Computed values

polar orthorhombic (Pca21) ZrO₂ with N on 1.56% of the anion sites and F on 1.56% of the anion sites, stress-free Zr₃₂O₆₂NF supercell, uniform polarization switching through the Pbcm phase, oxygen passing through the cation planes; PBEsol (remark: the same calculation in r2SCAN+rVV10 missed its lab check; real films switch at far lower fields); intrinsic coercive field for forward switching, from the steepest slope of the energy path 14.7 MV/cm; theoretical intrinsic coercivity from the steepest slope of the polarization-reversal path, backward 14.7 MV/cm